Calculations on Hf₃Ni₂₀B₆ in No. 225 with r2SCAN yield an imaginary part of the dielectric constant due to interband transitions at 3 eV of 15 and an imaginary part of the dielectric constant due to interband transitions at 5 eV of 9.1.

With r2SCAN, we obtain for VW₄Mo₃ in No. 71 an imaginary part of the dielectric constant due to interband transitions at 3 eV of 24 and an imaginary part of the dielectric constant due to interband transitions at 5 eV of 24.

Calculations on CaPt₂AuO₆ in No. 65 with r2SCAN yield an imaginary part of the dielectric constant due to interband transitions at 0.5 eV of 5.4, an imaginary part of the dielectric constant due to interband transitions at 0.75 eV of 2.4, an imaginary part of the dielectric constant due to interband transitions at 1 eV of 0.45, an imaginary part of the dielectric constant due to interband transitions at 1.25 eV of 0.72, an imaginary part of the dielectric constant due to interband transitions at 1.5 eV of 0.97 and an imaginary part of the dielectric constant due to interband transitions at 2 eV of 2.8.

With r2SCAN, we obtain for MoCo₂Zn in No. 123 an imaginary part of the dielectric constant due to interband transitions at 0.5 eV of 40, an imaginary part of the dielectric constant due to interband transitions at 0.75 eV of 29, an imaginary part of the dielectric constant due to interband transitions at 1 eV of 39, an imaginary part of the dielectric constant due to interband transitions at 1.25 eV of 34, an imaginary part of the dielectric constant due to interband transitions at 1.5 eV of 26 and an imaginary part of the dielectric constant due to interband transitions at 2 eV of 29.

With r2SCAN, we obtain for La2MgNi2 in P4/mbm an imaginary part of the dielectric constant due to interband transitions at 0.5 eV of 91, an imaginary part of the dielectric constant due to interband transitions at 0.75 eV of 53, an imaginary part of the dielectric constant due to interband transitions at 1 eV of 42, an imaginary part of the dielectric constant due to interband transitions at 1.25 eV of 33, an imaginary part of the dielectric constant due to interband transitions at 1.5 eV of 30 and an imaginary part of the dielectric constant due to interband transitions at 2 eV of 18.

With r2SCAN, we obtain for Y₃InO in No. 139 an imaginary part of the dielectric constant due to interband transitions at 3 eV of 9.2 and an imaginary part of the dielectric constant due to interband transitions at 5 eV of 6.7.

Calculations on Sc₂ZnIn in No. 123 with r2SCAN yield an imaginary part of the dielectric constant due to interband transitions at 0.5 eV of 4.9, an imaginary part of the dielectric constant due to interband transitions at 0.75 eV of 6.7, an imaginary part of the dielectric constant due to interband transitions at 1 eV of 21, an imaginary part of the dielectric constant due to interband transitions at 1.25 eV of 28, an imaginary part of the dielectric constant due to interband transitions at 1.5 eV of 30 and an imaginary part of the dielectric constant due to interband transitions at 2 eV of 22.

Calculations on Sr2PdPtN in P4/mmm with r2SCAN yield an imaginary part of the dielectric constant due to interband transitions at 3 eV of 8.2 and an imaginary part of the dielectric constant due to interband transitions at 5 eV of 3.1.

With r2SCAN, we obtain for LaNi₆Al₆ in No. 71 an imaginary part of the dielectric constant due to interband transitions at 3 eV of 13 and an imaginary part of the dielectric constant due to interband transitions at 5 eV of 10.

Calculations on Rh₃In₂Sn₂ in No. 166 with r2SCAN yield an imaginary part of the dielectric constant due to interband transitions at 3 eV of 11 and an imaginary part of the dielectric constant due to interband transitions at 5 eV of 11.

Calculations on Sr₂In₃Bi₂ in No. 12 with r2SCAN+rVV10 yield an imaginary part of the dielectric constant due to interband transitions at 3 eV of 16 and an imaginary part of the dielectric constant due to interband transitions at 5 eV of 4.6.

With r2SCAN+rVV10, we obtain for Y3Sb2Se in Immm an imaginary part of the dielectric constant due to interband transitions at 3 eV of 9.6 and an imaginary part of the dielectric constant due to interband transitions at 5 eV of 8.8.

With r2SCAN, we obtain for MgPd3B in Cc an imaginary part of the dielectric constant due to interband transitions at 0.5 eV of 61, an imaginary part of the dielectric constant due to interband transitions at 0.75 eV of 43, an imaginary part of the dielectric constant due to interband transitions at 1 eV of 35, an imaginary part of the dielectric constant due to interband transitions at 1.25 eV of 28, an imaginary part of the dielectric constant due to interband transitions at 1.5 eV of 20 and an imaginary part of the dielectric constant due to interband transitions at 2 eV of 14.

Calculations on Sc₆C₂AsSe₃ in No. 12 with r2SCAN yield an imaginary part of the dielectric constant due to interband transitions at 3 eV of 9.7 and an imaginary part of the dielectric constant due to interband transitions at 5 eV of 10.

With r2SCAN, we obtain for ordered Hf₂CSe₀.₅S₀.₅ in No. 187 an imaginary part of the dielectric constant due to interband transitions at 0.5 eV of 38, an imaginary part of the dielectric constant due to interband transitions at 0.75 eV of 33, an imaginary part of the dielectric constant due to interband transitions at 1 eV of 33, an imaginary part of the dielectric constant due to interband transitions at 1.25 eV of 29, an imaginary part of the dielectric constant due to interband transitions at 1.5 eV of 24 and an imaginary part of the dielectric constant due to interband transitions at 2 eV of 12.

Calculations on YScRh in No. 11 with r2SCAN yield an imaginary part of the dielectric constant due to interband transitions at 3 eV of 13 and an imaginary part of the dielectric constant due to interband transitions at 5 eV of 6.9.

Calculations on Cu₂ScSe₃ in No. 12 with r2SCAN yield an imaginary part of the dielectric constant due to interband transitions at 3 eV of 6.6 and an imaginary part of the dielectric constant due to interband transitions at 5 eV of 5.2.

Calculations on CaSc₄Au₅ in No. 123 with r2SCAN yield an imaginary part of the dielectric constant due to interband transitions at 0.5 eV of 114, an imaginary part of the dielectric constant due to interband transitions at 0.75 eV of 30, an imaginary part of the dielectric constant due to interband transitions at 1 eV of 12, an imaginary part of the dielectric constant due to interband transitions at 1.25 eV of 7.1, an imaginary part of the dielectric constant due to interband transitions at 1.5 eV of 6.3 and an imaginary part of the dielectric constant due to interband transitions at 2 eV of 5.9.

Calculations on RbKAl2Sn2 in P4mm with r2SCAN yield an imaginary part of the dielectric constant due to interband transitions at 3 eV of 19 and an imaginary part of the dielectric constant due to interband transitions at 5 eV of 4.1.

With r2SCAN, we obtain for YFe₈Al₄ in No. 139 an imaginary part of the dielectric constant due to interband transitions at 0.5 eV of 88, an imaginary part of the dielectric constant due to interband transitions at 0.75 eV of 63, an imaginary part of the dielectric constant due to interband transitions at 1 eV of 52, an imaginary part of the dielectric constant due to interband transitions at 1.25 eV of 42, an imaginary part of the dielectric constant due to interband transitions at 1.5 eV of 32 and an imaginary part of the dielectric constant due to interband transitions at 2 eV of 18.

Calculations on La₆GeP₂Te₃ in No. 12 with r2SCAN+rVV10 yield an imaginary part of the dielectric constant due to interband transitions at 0.5 eV of 2.9, an imaginary part of the dielectric constant due to interband transitions at 0.75 eV of 2.2, an imaginary part of the dielectric constant due to interband transitions at 1 eV of 3.7, an imaginary part of the dielectric constant due to interband transitions at 1.25 eV of 5.0, an imaginary part of the dielectric constant due to interband transitions at 1.5 eV of 5.6 and an imaginary part of the dielectric constant due to interband transitions at 2 eV of 3.7.

Calculations on ordered Mg₀.₅Zn₀.₅Ga₃ in No. 123 with r2SCAN yield an imaginary part of the dielectric constant due to interband transitions at 0.5 eV of 88, an imaginary part of the dielectric constant due to interband transitions at 0.75 eV of 99, an imaginary part of the dielectric constant due to interband transitions at 1 eV of 61, an imaginary part of the dielectric constant due to interband transitions at 1.25 eV of 48, an imaginary part of the dielectric constant due to interband transitions at 1.5 eV of 56 and an imaginary part of the dielectric constant due to interband transitions at 2 eV of 38.

Calculations on Pd8AgSi2 in Immm with r2SCAN yield an imaginary part of the dielectric constant due to interband transitions at 3 eV of 10 and an imaginary part of the dielectric constant due to interband transitions at 5 eV of 5.0.

Calculations on Ba2Au4Ga3Sn in P-4m2 with r2SCAN yield an imaginary part of the dielectric constant due to interband transitions at 3 eV of 6.4 and an imaginary part of the dielectric constant due to interband transitions at 5 eV of 6.4.